Computed values

compound; case; theory; remark; result
mono-H-terminated Ge(111), one H per top-layer Ge; "etch step (*Ge)GeCl3 + Cl(g) → *Ge• + GeCl4(g) (Cl• breaking the last Ge-Ge back bond; once the site has reacted with 2 HCl), 1.25 nm² cell"; rev-vdW-DF2//r2SCAN+rVV10; "r2SCAN+rVV10 missed its lab check on barriers; a barrierless path may exist; its electronic state is in doubt; semilocal DFT tends to lower or remove radicals' barriers"; "reverse barrier (from the adsorbed products) 2.13 eV; overall barrier (largest rise from any state to a later one, desorption included) 0.35 eV"
single nickel adatom on aluminum (111) subjected to 1.5% in-plane biaxial compression; -; transition-state theory on RPBE with r2SCAN+rVV10's prefactor; "not checked against measurements; the prefactor is assumed, and may be tenfold off"; "rate per path of exchange with a surface atom (25 °C) 57000 s⁻¹; rate per path of exchange with a surface atom (100 °C) 2e+06 s⁻¹; rate per path of exchange with a surface atom (250 °C) 1.2e+08 s⁻¹; rate per path of exchange with a surface atom (400 °C) 1.1e+09 s⁻¹"